DFT results

tetragonal Hf1 O8 Si2 Sn1 (I4̄m2, tetragonal), neutral Sn-site vacancy, 48-atom supercell, elemental reference states / SevenNet-l3i5+D3(BJ) (machine-learned potential) / energy of formation 11.7 eV